DFT results

| crystal | space group | functional | formation energy [eV/atom] |
|---|---|---|---|
| Pd4GeSi | P4mm | DFT (PBEsol) | -0.6 |